Simulation summary

formula	system	theory	remark	result
a-SiO2 (4.1 OH/nm²)	reaction O-[C4H12NSi]* + Hf(NEtMe)4 → O-Hf(NEtMe)3* + [C4H12NSi]NEtMe (Hf(NEtMe)4 = tetrakis(ethylmethylamido)hafnium) at a full inhibitor layer of bis(dimethylamino)dimethylsilane (bound by SiMe2(NMe2)2 + H* → SiC4H12N* + C2H7N; 2.1 per nm²), less one molecule per cell,, 1.45 nm² cell	ωB97M-V//r²SCAN+rVV10	not checked against measurements; one patch of a glass that a learned potential made; the reference layer relaxed to a lower form; the slab has a lower form	E_TS relative to the separated reactants 0.72 eV; E_a from the adsorbed state 1.72 eV; final-state energy with products adsorbed, relative to reactants at infinite separation -0.98 eV; overall energy change of reaction from isolated reactants to isolated products -0.11 eV
a-HfO2 (6.7 OH/nm²)	reaction O-[C3H9Si]* + Hf(MeCp)2Me(OMe) → O-Hf(MeCp)2(OMe)* + [C3H9Si]Me (Hf(MeCp)2Me(OMe) = methoxo(methyl)bis(methylcyclopentadienyl)hafnium) at a full inhibitor layer of (dimethylamino)trimethylsilane (bound by SiMe3(NMe2) + H* → SiC3H9* + C2H7N; 2.5 per nm²), 1.19 nm² cell	HSE06-D3(BJ)//r²SCAN+rVV10	not checked against measurements; a higher saddle may lie on the way; a spectator ligand has slipped on or left its metal; an unconfirmed saddle; one patch of a glass that a learned potential made	E_TS relative to the separated reactants 2.78 eV; E_a from the adsorbed state 3.72 eV
amorphous Si3N4 with 4.3 NH2 and 4.3 NH per nm²	reaction [C2H3O2]* + Mo(cht)(CO)3 → [C2H3O2]Mo(cht)(CO)2* + CO (Mo(cht)(CO)3 = tricarbonyl(cycloheptatriene)molybdenum) at a full inhibitor layer of acetic acid (bound by AcOH + NH2* → C2H3O2* + NH3; 4.3 per nm²), 1.16 nm² cell	optB88-vdW//r²SCAN+rVV10	not checked against measurements; an unconfirmed saddle; its edge-sharing tetrahedra may be unusually reactive; one patch of a glass that a learned potential made; the slab has a lower form	E_TS relative to the separated reactants 0.76 eV; E_a from the adsorbed state 1.83 eV
bare Ru(0001) surface	reaction Ru(tmm)(CO)3 → C7H5O3Ru* + H* (by C-H scission; Ru(tmm)(CO)3 = tricarbonyl(trimethylenemethane)ruthenium) at a full inhibitor layer of butylamine (bound by BuNH2 → C4H10N* + ½ H2; 2.5 per nm²), 1.57 nm² cell	r²SCAN+rVV10	not checked against measurements; the inhibitors move aside, over an unknown barrier	E_TS relative to the separated reactants -0.30 eV; E_a from the adsorbed state 0.33 eV; transition-state destabilization by the inhibitor (positive if raised), inhibited minus uninhibited surface at their respective best sites 3.33 eV; final-state energy with products adsorbed, relative to reactants at infinite separation -0.72 eV
bare W(110) surface	reaction Hf(MeCp)2Me(OMe) → C14H19HfO* + H* (by C-H scission; Hf(MeCp)2Me(OMe) = methoxo(methyl)bis(methylcyclopentadienyl)hafnium) at a full inhibitor layer of acetic acid (bound by AcOH → C2H3O2* + ½ H2; 7.4 per nm²), 1.48 nm² cell	optB88-vdW//r²SCAN+rVV10	not checked against measurements; from a constrained structure, not a true saddle; the inhibitors move aside, over an unknown barrier	E_TS relative to the separated reactants 4.24 eV; transition-state destabilization by the inhibitor (positive if raised), inhibited minus uninhibited surface at their respective best sites 6.48 eV
a-Al2O3 (7.2 OH/nm²)	reaction [C2H3O2]* + WCl5 → Cl* + [C2H3O2]WCl4* at a full inhibitor layer of acetic acid (bound by AcOH + OH* → C2H3O2* + H2O; 5.4 per nm²), less one molecule per cell,, 1.11 nm² cell	HSE06-D3(BJ)//r²SCAN+rVV10	not checked against measurements; from a constrained structure, not a true saddle; one patch of a glass that a learned potential made; the reference layer relaxed to a lower form; the slab has a lower form	E_TS relative to the separated reactants 0.12 eV; E_a from the adsorbed state 1.86 eV
bare TiN(100)	reaction [C5H7O2]* + Ru(chd)(CO)3 → [C5H7O2]Ru(chd)(CO)2* + CO (Ru(chd)(CO)3 = tricarbonyl(1,3-cyclohexadiene)ruthenium) at a full inhibitor layer of acetylacetone (enol) (bound by Hacac → C5H7O2* + ½ H2; 3.4 per nm²), 1.78 nm² cell	rev-vdW-DF2//r²SCAN+rVV10	not checked against measurements; a structure isn't fully relaxed; from a constrained structure, not a true saddle	E_TS relative to the separated reactants 5.36 eV
a-TiO2 (4.1 OH/nm²)	reaction MoCl5 → MoCl4* + Cl* at a full inhibitor layer of acetic acid (bound by AcOH + OH* → C2H3O2* + H2O; 4.1 per nm²), 1.46 nm² cell	r²SCAN+rVV10	not checked against measurements; one patch of a glass that a learned potential made	E_TS relative to the separated reactants -0.49 eV; E_a from the adsorbed state 0.60 eV; transition-state destabilization by the inhibitor (positive if raised), inhibited minus uninhibited surface at their respective best sites 0.92 eV; final-state energy with products adsorbed, relative to reactants at infinite separation -0.69 eV